Calculated properties

- In₂GaP₂As [P3m1, #156]: BLYP Hill shear modulus 30.26 GPa, aggregate Young's modulus Y (VRH) 74.85 GPa, elastic constant C11 90.61 GPa, elastic constant C12 27.28 GPa, elastic constant C13 21.77 GPa, elastic constant C33 103.9 GPa
- YScInN₃ [P3m1, #156]: GGA-PBE frequency of the lowest Γ-point optical mode (negative values denote imaginary frequencies) 99.04 cm^-1, ⟨ε∞⟩ 9.355
- InScO3 [Pm-3m], on the lattice of InAlO3: vdW-DF-C09 D(E) averaged from about 0.2 eV below to about 0.2 eV above EF 0.330 states/eV per atom
- SrAlSnH [P3m1, #156]: r²SCAN elastic constant C13 17.95 GPa, elastic constant C33 58.97 GPa, elastic constant C44 31.64 GPa, polycrystalline Poisson's ratio ν (Hill average) 0.194, polycrystalline longitudinal sound velocity 4.572 km s⁻¹, S-wave velocity of the polycrystalline material 2.816 km s⁻¹
- ordered W₀.₅Mo₀.₅ [Cmmm, #65], under uniaxial strain of -1.6% in the [001] direction: GGA-PBE lattice parameter a 3.186 Å, unit-cell edge length b 4.516 Å, cell length c 4.411 Å, theoretical density 14.64 g/cm3, average nearest-neighbor distance 2.720 Å, minimum first-shell coordination distance d_min of Mo 2.720 Å
- PbMgSSe [R3m, #160]: GGA-PBE theoretical density 5.034 g/cm3, average nearest-neighbor distance 2.588 Å, lattice parameter a 4.173 Å, cell length c 22.48 Å, average Mg-site bond length (4 nearest neighbors) 2.572 Å
- CuGaF₄ [Cmmm, #65]: PET-MAD-S 1.6 (machine-learned potential) (remark: doubtful: it includes the strain energy of another functional's geometry) heat of formation -2.24 eV/atom
- KScO2 [R-3m], +3% uniaxial strain along [1-100]: DFT-LDA average volume per atom 13.2 Å³ per atom
- Sc3CoBC3 [Cm]: DFT-LDA (remark: doubtful: it includes the strain energy of another functional's geometry) heat of formation -0.51 eV/atom
- zinc-blende GaN [F-43m], -2.4% biaxial strain in the (001) plane: GW (G0W0 from PBE) theoretical VBM–CBM gap 3.03 eV; vs expt.: unstrained GaN (zincblende, F-43m): band gap 3.3 eV (0 K)
- La₃YO₆ [Pm, #6]: BLYP average volume per atom 16.8 Å³ per atom
- anti-CdI2-type dititanium oxide: PET-OMAD-S (machine-learned potential) (remark: without LO-TO splitting) top zone-centre optical mode 514 cm^-1
- BaLaZn₂Ge₂ [P6̄m2, #187]: LAK D(E) averaged from about 0.2 eV below to about 0.2 eV above EF 0.379 states/eV per atom
- ordered In₀.₅Ga₀.₅As [Cm, #8]: PET-MAD-S 1.6+D3(BJ) (machine-learned potential) average volume per atom 25.3 Å³ per atom
- IrRhPt₆ [P6̄m2, #187]: GGA-PBEsol D(E) averaged from about 0.2 eV below to about 0.2 eV above EF 1.824 states/eV per atom
- BiBa₂NbO₆ [P4/mmm, #123]: MACE-MPA-0 (machine-learned potential) elastic constant C44 30.87 GPa
- Co₂PdNi₄ [R3̄m, #166]: GGA-PBE lattice parameter a 2.554 Å, cell length c 43.34 Å, theoretical density 9.338 g/cm3, average nearest-neighbor distance 2.482 Å, minimum first-shell coordination distance d_min of Co 2.462 Å, longest Co bond length in the first coordination shell 2.674 Å
- GeSnS2Se2, sheet, +2.4% biaxial strain in its plane: GGA-PBE theoretical VBM–CBM gap 0.36 eV
- Mn3RuSn4 [R3], at 4 GPa: GGA-PBE lattice parameter a 7.246 Å, cell length c 8.926 Å, theoretical density 9.093 g/cm3, average nearest-neighbor distance 2.654 Å, average Sn-site bond length (13 nearest neighbors) 2.949 Å
- ordered Sc₀.₄In₀.₄Al₀.₂N [Imm2, #44]: GGA-PBE (remark: doubtful) directionally averaged hole effective mass (harmonic mean) 0.439 mₑ
- NbVMn [Imma]: GGA-PBE magnetic moment per atom 0.19 μB/atom
- LiScSe₂ [Imma, #74]: rSCAN (remark: doubtful: it includes the strain energy of another functional's geometry) heat of formation -1.80 eV/atom
- alpha-CsPbI3 [Pm-3m]: GW (G0W0 from LDA) theoretical VBM–CBM gap 2.24 eV
- Hf2SeTe3 [P3m1]: GGA-PBE D(E) averaged from about 0.2 eV below to about 0.2 eV above EF 0.260 states/eV per atom
- HfSnO₄ [P4̄m2, #115]: GGA-PBE heat of formation -2.45 eV/atom
- AlB₅N₃P₃ [Cm, #8]: PET-OMAD-S+D3(BJ) (machine-learned potential) Hill shear modulus 65.04 GPa, aggregate Young's modulus Y (VRH) 163.8 GPa, polycrystalline Poisson's ratio ν (Hill average) 0.259, polycrystalline longitudinal sound velocity 8.841 km s⁻¹, S-wave velocity of the polycrystalline material 5.040 km s⁻¹, elastic Debye temperature θD 735.2 K
- rubidium tin bromide (RbSnBr₃) [Pm3̄m, #221], biaxial ε∥ = +1%, (111) plane: r²SCAN (remark: without LO-TO splitting) top zone-centre optical mode 47 cm^-1
- CaHf₂W₂S₆ [P4/mmm, #123], fixed BaHf₂W₂S₆ cell: GGA-PBEsol average nearest-neighbor distance 2.520 Å, average Ca-site bond length (12 nearest neighbors) 3.325 Å
- AgCu₂N [P4/mmm, #123]: PET-OMat-S (machine-learned potential) elastic constant C44 11.64 GPa, polycrystalline Poisson's ratio ν (Hill average) 0.353
- lithium tantalate (LiTaO₃) [Cmcm, #63]: GGA-PBEsol theoretical direct band gap 3.775 eV; vs expt.: LiTaO3 (R3c): smallest direct gap 4.9 eV (298 K)
- InAl2Bi3 [P3m1]: WC average volume per atom 34.0 Å³ per atom
- PbHgSSe [R3m, #160]: rev-vdW-DF2 average volume per atom 32.2 Å³ per atom